According to GGA-PBEsol, Y2SO6 (I-42m, tetragonal) has an atomic volume of 12.5 Å³/atom.